{"compound": "iridium cobalt silicide IrCo3Si4", "space_group": "R3", "method": "PET-OMat-S (machine-learned potential)", "cell volume per atom [Å³ per atom]": 11.6}
{"compound": "GeZr2TiO8", "space_group": "Pmm2", "method": "PBE", "remark": "doubtful", "hole conductivity effective mass (directional harmonic mean) [m_e]": 1.420}
{"compound": "TiSiC2", "space_group": "R3m", "system": "uniaxial strain ε = -0.8% along [0001]", "method": "PBE", "hole conductivity effective mass (directional harmonic mean) [m_e]": 1.400, "elastic strain energy [meV atom⁻¹]": 0.774, "applied uniaxial stress (σ > 0 for tension) [GPa]": -2.560}
{"compound": "indium aluminum antimonide In3AlSb4", "space_group": "Cm", "system": "(010) biaxial strain, ε∥ = +3%, ε⊥ = 0", "method": "PET-OMat-S+D3(BJ) (machine-learned potential)", "elastic strain energy [meV atom⁻¹]": 17.88, "⟨σ∥⟩ (tension positive) [GPa]": 2.672}
{"compound": "MgZnSSe", "space_group": "Pmm2", "system": "+2% axial strain along [001] at fixed cross-section", "method": "PBE", "electron band mass [m_e]": 0.17}
{"compound": "W2S3Se", "space_group": "P3m1", "system": "uniaxial strain ε = +1% along [11-20]", "method": "PET-OMAD-S+D3(BJ) (machine-learned potential)", "elastic strain energy [meV atom⁻¹]": 1.122, "applied uniaxial stress (σ > 0 for tension) [GPa]": 2.189}
{"compound": "GaAl2N2P", "space_group": "P21", "method": "WC", "remark": "doubtful: it includes the strain energy of another functional's geometry", "ΔEf [eV/atom]": -0.93}
{"compound": "Ga2AlSbAs2", "space_group": "P3m1", "system": "-3% uniaxial strain along [11-20], other dimensions held", "method": "PBEsol", "calculated band gap Eg [eV]": 0.00}